Calculated properties

r2SCAN ΔSCF on r2SCAN+rVV10 geometries run on amorphous SiO2 with 2.1 OSiMe3 and 2.1 OH per nm², O atom (in C3H6O; bonded to C, and to Si of the surface) of reacted acetone (turned into C4H9O (with CH3 from the slab, on Si)), coverage 0.69 per nm² (remark: its lab check passed, but had no case like this; one small patch, and a learned potential made the glass; the surface is metastable, as it has a lower form; other products may be lower) finished: O 1s binding energy (referenced to the vacuum level of the adsorbate-free surface, calibrated to one measured line) = 536.46 eV, E_B(O 1s) − E_B(substrate O 1s) = -1.13 eV, ΔBE_initial(O 1s) vs. substrate peak = -1.03 eV, final-state contribution to the O 1s core-level shift relative to the substrate peak = -0.10 eV